{"compound": "Mn3GaC", "space_group": "R-3m", "method": "DFT-PBE", "computed energy band gap [eV]": 0.00}
{"compound": "Si", "space_group": "P3121", "expt.": "Si (phase not stated): band gap = 1.12 eV (298 K, indirect, bulk)", "method": "DFT-HSE06", "computed energy band gap [eV]": 1.77}
{"compound": "NaMn2AlTe4", "space_group": "I-42m", "method": "r2SCAN+rVV10", "computed energy band gap [eV]": 2.15}
{"compound": "SrBe2F6", "space_group": "P2", "method": "r2SCAN0", "computed energy band gap [eV]": 11.26}
{"compound": "KZrF5", "space_group": "P4/mmm", "method": "DFT-HSE06", "computed energy band gap [eV]": 8.16}
{"compound": "BaSb2O6", "space_group": "P63/mcm", "method": "r2SCANh", "computed energy band gap [eV]": 4.62}
{"compound": "GdTa3O9", "space_group": "P321", "method": "DFT-PBE", "computed energy band gap [eV]": 2.52}
{"compound": "La2MnN3", "space_group": "Immm", "method": "DFT-r2SCAN", "computed energy band gap [eV]": 0.17}
{"compound": "CaPtHg2", "space_group": "Cmcm", "method": "DFT-r2SCAN", "computed energy band gap [eV]": 0.00}
{"compound": "Li13Ga5", "space_group": "P-3m1", "method": "DFT-PBE", "computed energy band gap [eV]": 0.00}
{"compound": "Ba2Mn2CoAs2O2", "space_group": "I4/mmm", "method": "DFT-HSE06", "computed energy band gap [eV]": 1.38}
{"compound": "Lu2GeO5", "space_group": "C2/c", "method": "DFT-HSE06", "computed energy band gap [eV]": 5.49}